Computed values

| Compound | Space group | Method | Result |
|---|---|---|---|
| HfMoTc | Imma | DFT-r2SCAN | crystal density 11.90 g/cm³; formation energy with respect to competing phases 85 meV atom⁻¹; cohesive energy 6.37 eV per atom; electronic density of states at the Fermi level N(E_F) 0.79 per eV per atom |
| SbTe | P3̄m1 | r2SCAN+D4 | volume per atom 32.7 A^3/atom |